Simulation summary

With rev-vdW-DF2//r²SCAN+rVV10, we obtain for the reaction O-H* + Hf(NMe2)4 → O-Hf(NMe2)3* + HNMe2 (Hf(NMe2)4 = tetrakis(dimethylamido)hafnium) at a full inhibitor layer of trimethoxy(phenyl)silane (bound by SiPh(OMe)3 + H* → SiC8H11O2* + CH4O; 2.1 per nm²), less one molecule per cell, on OH-terminated amorphous SiO<sub>2</sub> (4.1 OH nm⁻²) (1.45 nm² cell) (remark: not checked against measurements; one patch of a glass that a learned potential made; the reference layer relaxed to a lower form; the slab has a lower form) a reaction energy from the separated reactants to the adsorbed products of -1.91 eV and an energy of the separated products relative to the separated reactants of -1.37 eV.
Calculations on interstitial O in amorphous In-Zn oxide (In:Zn = 1:5) (at a site where it rests at charge 0 as a peroxide ion, with O bonded to Zn at 1.96 Å, Zn at 2.01 Å, Zn at 2.17 Å, and O bonded to Zn at 2.05 Å, In at 2.20 Å) with r2SCAN meta-GGA (remark: a learned potential made the glass; not checked against measurements, and a related check on crystals missed; one site in one model) yield a (0/-2) thermodynamic transition level above the valence band edge of 0.35 eV.
With ωB97M-V//ωB97X-D3(BJ), we obtain for the gas-phase dissociative electron attachment e⁻ + Ta(NtBu)(NH2)3 → Ta(NH2)3⁻ + NtBu (remark: not checked against measurements) a thermodynamic energy threshold E<sub>thr</sub> at 0 K of 6.16 eV.
Calculations on the band of the bend of OH bonded to Ge (4 modes per cell) at the reacting site before the step O-H* + SiMe3(NMe2) → O-SiMe3* + HNMe2 on Ge(100)-(2×1):H,OH (one of each per dimer, OH at the same end of every dimer in a row) (1.3 nm² cell) with DFT (PBEsol) (remark: not checked against measurements; rough, from few k-points) yield an infrared band strength per cell, summed over the two in-plane axes of 940 km/mol.